Computed values

revPBE run on HfSn2GeSi2N8 in Pm (remark: doubtful: it includes the strain energy of another functional's geometry) finished: mixing enthalpy with respect to Pm Sn3GeSi2N8 and Pm Hf3GeSi2N8 = 3.752 meV atom⁻¹
DFT-PBEsol run on Hf2SnGeSi2N8 in Pm (remark: doubtful: the cell and its end members may not have kept one structure) finished: mixing enthalpy with respect to Pm Sn3GeSi2N8 and Pm Hf3GeSi2N8 = 2.584 meV atom⁻¹